V3Sb2Se3 [P-62m] | LDA | magnetization M 0.4 Bohr magnetons per atom